compound	space group	case	theory	remark	result
RuZr4N2	Cmcm	hafnium incorporated on the zirconium sublattice (next to 2 N and 2 Ru), 1 out of 16	hybrid DFT (HSE06)	-	D(E) averaged from about 0.4 eV below to about 0.4 eV above EF 0.351 states/eV per atom
Fe2GeSi	P4/mmm	Sb substituting for Si, 1 in 8	r2SCAN+SOC	doubtful: the average over energy may be far from the value at the Fermi level itself, and can even change the other way	D(E) averaged from about 0.4 eV below to about 0.4 eV above EF 0.596 states/eV per atom
Nb2Ta8C7S	Cc	two widely spaced dopants	DFT (r2SCAN)	-	D(E) averaged from about 0.4 eV below to about 0.4 eV above EF 0.344 states/eV per atom; pair interaction energy E_int (negative values indicate attraction) -0.382 eV
ordered Zr0.8Ti0.2C	R-3m	neutral nitrogen interstitial defect, 30-site supercell	DFT (r2SCAN)	-	D(E) averaged from about 0.4 eV below to about 0.4 eV above EF 0.162 states/eV per atom
PdPtRhCr	P4mm	manganese incorporated on the chromium sublattice, 1 out of 8	DFT (LDA)	-	D(E) averaged from about 0.4 eV below to about 0.4 eV above EF 0.967 states/eV per atom; spin polarisation near the Fermi level -1.60 %; total spin magnetic moment of the cell 0.724 μ_B; maximum site-projected spin moment 2.267 μ_B
Nb7Rh6	R-3m	-	DFT-PBEsol	-	D(E) averaged from about 0.4 eV below to about 0.4 eV above EF 0.890 states/eV per atom; Hill-averaged shear modulus GH 110.0 GPa; aggregate Young's modulus Y (VRH) 286.6 GPa; elastic stiffness constant C11 418.4 GPa; elastic stiffness constant C12 142.0 GPa; elastic stiffness constant C13 158.1 GPa
Cr3Si-type Nb3Si	-	antimony incorporated on the silicon sublattice, 1 out of 8	DFT-PBEsol	-	D(E) averaged from about 0.4 eV below to about 0.4 eV above EF 1.037 states/eV per atom
CuAuBa2As2	P-6m2	-	DFT (r2SCAN)	-	D(E) averaged from about 0.4 eV below to about 0.4 eV above EF 0.136 states/eV per atom
Ni2IrSb6	P-31m	platinum incorporated on the nickel sublattice, 1 out of 6	DFT (LDA)	-	D(E) averaged from about 0.4 eV below to about 0.4 eV above EF 0.360 states/eV per atom
Al4Co2Sc3	P-6	-	LDA (VWN)	-	D(E) averaged from about 0.4 eV below to about 0.4 eV above EF 0.636 states/eV per atom; spin polarisation near the Fermi level -4.86 %; maximum site-projected spin moment 0.304 μ_B
Mo3V8Hf	P3m1	neutral molybdenum monovacancy (next to 4 Mo and 12 V), 36-site supercell	DFT (r2SCAN)	-	D(E) averaged from about 0.4 eV below to about 0.4 eV above EF 1.022 states/eV per atom
Hf4BN3	Pm-3m	neutral hafnium monovacancy (next to 6 N), 32-site supercell	DFT-PBEsol	-	D(E) averaged from about 0.4 eV below to about 0.4 eV above EF 0.203 states/eV per atom
AuLaSi	P63/mmc	neutral silicon monovacancy, 24-site supercell	vdW-DF-cx	-	D(E) averaged from about 0.4 eV below to about 0.4 eV above EF 0.654 states/eV per atom
HfSnS2Te2	Cm	-	hybrid DFT (HSE06)	-	D(E) averaged from about 0.4 eV below to about 0.4 eV above EF 0.201 states/eV per atom
MoTiSe4	Cm	-	HSE06+D3(BJ)	-	D(E) averaged from about 0.4 eV below to about 0.4 eV above EF 0.365 states/eV per atom
MoW2Ta	Imm2	neutral tantalum monovacancy, 36-site supercell	BEEF-vdW	-	D(E) averaged from about 0.4 eV below to about 0.4 eV above EF 0.557 states/eV per atom
D024 TiPt3	P63/mmc	Li substituting for Pt (site 2 of 2), 1 in 24	r2SCAN-L	doubtful: the cell isn't fully relaxed	D(E) averaged from about 0.4 eV below to about 0.4 eV above EF 0.565 states/eV per atom
TiVCSi	Pmm2	neutral C vacancy, 32-atom cell	v2-sregTM	-	D(E) averaged from about 0.4 eV below to about 0.4 eV above EF 0.681 states/eV per atom
D019 InTi3	-	copper incorporated on the indium sublattice, 16.7% Cu-doped	hybrid DFT (HSE06)	-	D(E) averaged from about 0.4 eV below to about 0.4 eV above EF 0.802 states/eV per atom
Ca2Mg3Zn	P63/mmc	neutral Mg-on-Zn antisite, 36-atom cell	DFT-PBEsol	-	D(E) averaged from about 0.4 eV below to about 0.4 eV above EF 0.601 states/eV per atom
Ag2Zn2Sn	P4/mbm	-	r2SCAN+D3(BJ)-ATM+SOC	-	D(E) averaged from about 0.4 eV below to about 0.4 eV above EF 0.293 states/eV per atom
Ti2TaC2Si	P-3m1	-	DFT (LDA)	-	D(E) averaged from about 0.4 eV below to about 0.4 eV above EF 0.286 states/eV per atom
YScInAl	F-43m	neutral Al-on-Y antisite, 32-atom cell	DFT (r2SCAN)	-	D(E) averaged from about 0.4 eV below to about 0.4 eV above EF 0.546 states/eV per atom
PdCuAl2	P4/mmm	neutral Al vacancy, 32-atom cell	DFT (r2SCAN)	-	D(E) averaged from about 0.4 eV below to about 0.4 eV above EF 0.240 states/eV per atom
SnLaMg	P31m	neutral tin monovacancy (next to 3 La and 6 Mg), 27-site supercell	optB88-vdW	-	D(E) averaged from about 0.4 eV below to about 0.4 eV above EF 0.741 states/eV per atom
ReMo3S6Te2	Pmm2	-	r2SCAN+D3(BJ)	-	D(E) averaged from about 0.4 eV below to about 0.4 eV above EF 0.255 states/eV per atom
Ga4ZnIr3Ca2	P-4m2	neutral gallium-on-iridium antisite defect (4-fold site), 30-site supercell	hybrid DFT (HSE06)	-	D(E) averaged from about 0.4 eV below to about 0.4 eV above EF 0.348 states/eV per atom
Ti4Au4AlIn3	Imm2	-	DFT-PBEsol	doubtful: the average over energy may be far from the value at the Fermi level itself, and can even change the other way	D(E) averaged from about 0.4 eV below to about 0.4 eV above EF 0.897 states/eV per atom
Ca2SrBa4	R-3m	tantalum incorporated on the calcium sublattice, 25% Ta-doped	r2SCAN+SOC	-	D(E) averaged from about 0.4 eV below to about 0.4 eV above EF 1.466 states/eV per atom
PdPtSc2	Fm-3m	neutral palladium-on-platinum antisite defect, 32-site supercell	DFT-PBEsol	-	D(E) averaged from about 0.4 eV below to about 0.4 eV above EF 0.678 states/eV per atom
VTi2WO8	Cmmm	nitrogen incorporated on the oxygen sublattice (next to 2 Ti and 1 V), 1 out of 16	hybrid DFT (HSE06)	not the ground state	D(E) averaged from about 0.4 eV below to about 0.4 eV above EF 0.146 states/eV per atom; spin polarisation near the Fermi level 62.25 %; total spin magnetic moment of the cell 5 μ_B; maximum site-projected spin moment 1.761 μ_B
MgHfRhGa	F-43m	In substituting for Ga, 1 in 8	hybrid DFT (HSE06)	-	D(E) averaged from about 0.4 eV below to about 0.4 eV above EF 0.377 states/eV per atom